DFT results

According to transition-state theory on r2SCAN+rVV10, the reaction O-H* + Ru(acac)2(CO)2 → O-Ru(acac)(CO)2* + Hacac (Ru(acac)2(CO)2 = bis(acetylacetonato)dicarbonylruthenium) on amorphous SiO2 with 4.1 OH per nm² (1.45 nm² cell, gas at 10 Pa) (remark: this method missed its lab check on sticking probabilities; an approximate top, which may be no true saddle; crowded by its periodic images; one patch of a glass that a learned potential made; the product can fall back, so it assumes a further step that takes 1 s; the saddle may be that of another motion; the slab has a lower form) has a log10 of the net rate per site in s⁻¹ at 150 °C, ignoring competing reactions of -6.8, a log10 of the net rate per site in s⁻¹ at 250 °C, ignoring competing reactions of -7.8, a log10 of the net rate per site in s⁻¹ at 350 °C, ignoring competing reactions of -6.3 and a log10 of the net rate per site in s⁻¹ at 450 °C, ignoring competing reactions of -5.2.